First-principles data

monoclinic hafnium oxide, Hf self-interstitial, charge +3, spin 1/2, about C1 symmetry, nucleus: Hf with 7 O at 2.00 to 2.33 Å and 1 Hf at 2.56 Å, 2.56 Å from the atom with the most spin by hybrid DFT (HSE06) (remark: hardly checked against measurements for such a metal; the orbital term is left out, and may be large; the isotropic part lacks core polarization) -> ¹⁷⁷Hf Fermi contact hyperfine interaction 19.2 MHz, axial hyperfine constant b of hafnium-177 with A∥ = a + 2b 14.1 MHz